DFT results

We ran DFT-HSE06 on Hg<sub>3</sub>BeSe<sub>4</sub> in No. 121 and found that its minimum anti-site pair energy is 0.39 eV.